[DFT-r2SCAN] tetragonal rubidium actinium molybdenum oxide RbAcMo₂O₈ (I4̄, tetragonal): stabilization energy due to electron self-trapping = 0.87 eV, depth of the electron polaron state below the conduction band minimum = 2.02 eV, Mo-centered electron polaron level depth = 2.02 eV